First-principles data

| crystal | space group | method | wavenumber of the lowest-lying optical phonon at the Brillouin zone centre (negative if imaginary) [cm-1] |
|---|---|---|---|
| ordered Cs0.5K0.5Br | R-3m | HSE06 | 56.84 |